Calculated properties

At the GGA-PBEsol level, the band of the antisymmetric C-H stretch of CH3 bonded to C (2 modes per cell) at the reacting site before the step Et* + H* → C2H6 (earlier: C2H6 dissociates at a bond to H) on adsorbate-free Ru(0001) (A_cell = 1.0 nm²) (remark: not checked against measurements) shows an I_IR per cell (E ⊥ surface) of 2.0 km/mol.

At the r2SCAN+rVV10 level, the band of the O-H stretch of OH bonded to Hf and Si (one mode per cell) at the reacting site before the step O-HfCl2(OH)* + H2O → O-HfCl(OH)2* + HCl (earlier: HfCl4 binds at O-H and loses Cl as HCl, then H2O replaces the grafted group's Cl with OH, releasing HCl) on α-cristobalite SiO2(101) with 4.9 single silanols per nm² (1.6 nm² cell) (remark: not checked against measurements) shows an I_IR per cell (E ⊥ surface) of 6.2 km/mol.

At the r2SCAN+rVV10 level, the band of the antisymmetric N-H stretch of hydrogen-bonded NH2 bonded to Hf and Si (one mode per cell) at the reacting site before the step N-HfCl3* + N2H4 → N-HfCl2(NHNH2)* + HCl (earlier: HfCl4 binds at N-H and loses Cl as HCl) on (0001)-oriented β-Si3N4 with 6.0 NH2 and 6.0 NH surface species per nm² (A_cell = 1.5 nm²) (remark: not checked against measurements) shows an I_IR per cell (E ⊥ surface) of 24 km/mol.

At the GGA-PBEsol level, the band of the bend of SiH bonded to three Si (8 modes per cell) at the reacting site after the step SiCl4(g) → SiCl3* + Cl* (at two bonded surface atoms (bare Si and bare Si)) on Si(110) surface with all other sites capped by H (A_cell = 1.3 nm²) (remark: not checked against measurements; the product may have lower forms) shows an I_IR per cell (E ⊥ surface) of 3.7 km/mol.